First-principles data

crystal; symmetry; case; theory; E_form [eV/atom]; experiment
CsNaZrI6; P312; -; r²SCAN+rVV10; -1.28; -
Nb2O5; Pbam; -; HSE06; -2.70; Nb2O5 (phase not stated): formation enthalpy -1905 kJ/mol (298 K)
sodium bismuth titanate (NaBiTi2O6); R32; -; HSE06; -2.45; -
Sr2TaO3N; Immm; -; HSE06; -2.56; -
HfMnRh2; Fm-3m; -; r2SCAN; -0.83; -
iron (Fe); Im-3m; treated as non-magnetic; r2SCAN; 1.06; -
MgPt2Hg; P4/mmm; -; r2SCAN; -0.52; -
Li6MgO4; R-3m; -; r2SCAN; -2.14; -
KLi2Cu3N2; C2; -; r2SCAN; -0.15; -
KCd(CO3)F; P-6m2; -; r2SCAN; -1.91; -
α-aluminum fluoride; -; -; r²SCAN+rVV10; -3.91; formation enthalpy -1504 kJ/mol (298 K)
YThC2N; Cm; -; r2SCAN; -0.91; -
natrotantite (Na2Ta4O11); -; -; r2SCAN; -2.99; -
Ba2CdP2; Cmc21; -; r²SCAN+rVV10; -1.09; -
TiTaS2; P-6m2; -; r2SCAN; -1.27; -
CaScS2; R-3m; -; r2SCAN; -2.25; -
HfMnB4; Cmmm; -; r2SCAN; -0.67; -
Cr2SeS; C2; -; r2SCAN; -0.77; -
NaAsS2; Cc; -; rev-vdW-DF2; -0.65; -
ScPtGa; Pnma; -; r2SCAN; -1.15; -
Zr2MoRu; Fm-3m; -; PBE; -0.27; -
ScAlN2; R-3m; -; r²SCAN+rVV10; -1.80; -
Ba4HgCdAs4; Cm; -; r2SCAN; -1.12; -
NiRhH2; R-3m; -; r2SCAN; 0.04; -
ScGaAl2; P4/mmm; -; PBE; -0.47; -
Y2SbI2; P-3m1; -; r²SCAN+rVV10; -1.50; -
lead formate (Pb(HCO2)2); P21/c; -; r2SCAN; -1.03; -
sodium tin trichloride (NaSnCl3); R3c; -; PBEsol; -1.37; -
Li7Ba2Au; R3m; -; r²SCAN+rVV10; -0.12; -
KTlCl2; Fm-3m; -; r²SCAN+rVV10; -1.73; -
Ca6Zn3Ga5; Pmm2; -; r²SCAN+rVV10; -0.45; -
Cs3K2ThP3; C2/m; -; r2SCAN; -0.70; -